rev-vdW-DF2 run on monoclinic Sb2SSeTe [No. 12], -1% (100) biaxial strain finished: distance from Te to its farthest first-shell neighbor = 2.999 Å, strain along the (100) plane normal = 1.105 %
r2SCAN+D3(BJ) run on ZrSeTe [P21/m], at 4 GPa finished: distance from Te to its farthest first-shell neighbor = 2.870 Å, volumetric strain = -10.56 %
hybrid DFT (HSE06) run on Rb2PbTe2 [Ibam], -0.75% biaxial strain in the (001) plane finished: distance from Te to its farthest first-shell neighbor = 3.145 Å, strain along the (001) plane normal = 0.611 %
r2SCAN+rVV10 run on monoclinic PtTaNbTe6 [No. 8], -3% (001) biaxial strain finished: distance from Te to its farthest first-shell neighbor = 2.961 Å, strain along the (001) plane normal = 1.282 %
hybrid DFT (HSE06) run on orthorhombic AgTlMnTe2 [No. 22], P = 0.5 GPa finished: distance from Te to its farthest first-shell neighbor = 2.822 Å, volumetric strain = -1.811 %
DFT (PBEsol) run on Mn3AlTe6 [Pm], at 4.5 GPa finished: distance from Te to its farthest first-shell neighbor = 2.813 Å, volumetric strain = -10.69 %
HSE06+D3 run on In2Te3 [Cmc21], +0.5% biaxial strain in the (001) plane finished: distance from Te to its farthest first-shell neighbor = 3.073 Å
hybrid DFT (HSE06) run on orthorhombic Rb2Cu2STe [No. 38] finished: distance from Te to its farthest first-shell neighbor = 2.453 Å
r2SCAN+D3(BJ) run on monoclinic Mo3PtS7Te [No. 6], uniaxial strain ∥ [100]: -1.2% finished: distance from Te to its farthest first-shell neighbor = 2.719 Å, ⟨ε_⊥⟩ = 0.255 %
DFT (r2SCAN) run on orthorhombic Bi5As4Te [No. 71], P = 2 GPa finished: distance from Te to its farthest first-shell neighbor = 3.249 Å, volumetric strain = -3.074 %
r2SCAN+rVV10 run on orthorhombic ZrSnTe10 [No. 38], P = 4 GPa finished: distance from Te to its farthest first-shell neighbor = 3.995 Å, volumetric strain = -13.09 %
hybrid DFT (HSE06) run on Rb2TeSeS4 [P1], -2.4% uniaxial strain along [001] finished: distance from Te to its farthest first-shell neighbor = 2.873 Å, ⟨ε_⊥⟩ = 0.987 %